First-principles data

Formula, Space group, Method, Theoretical band gap [eV], measured
PbGeO3, R-3, r2SCAN+rVV10, 3.24, "PbGeO3 (phase not stated): optical gap 3.94 eV (powder, nanostructure, flower-like microstructures of nanorods 100-300 nm wide, optical absorption edge)"
Sr-Au-In compound SrAu3In3, "Pmmn, no. 59", r²SCAN, 0.00, -
EuRh3C (europium rhodium carbide), "Pm-3m, no. 221", r²SCAN, 0.00, -
Na8La2O10, "R3m, no. 160", HSE, 4.08, -
Sn2BiS2Br3, "Cmcm, no. 63", HSE, 1.32, -
BaAg2PbS3 (barium silver lead sulfide), "P2_1/m, no. 11", HSE, 2.04, -
Li4AlCr3O8, P2/m, r2SCAN+U, 3.64, -
Ce3O3Br2, P4/nmm, r2SCAN+rVV10, 0.00, -
chalcopyrite GaLiTe2, "I-42d, no. 122", an optimally tuned hybrid with spin-orbit coupling, 2.74, band gap 2.31 eV (chalcopyrite)
TlY2CoO5 (thallium yttrium cobalt oxide), "Immm, no. 71", HSE, 2.26, -
TlBr, F-43m, HSE, 3.59, "TlBr (CsCl type, Pm-3m): band gap 2.7 eV (approximate)"
TiNiB2 (titanium nickel boride), "Pnma, no. 62", GGA-PBE, 0.00, -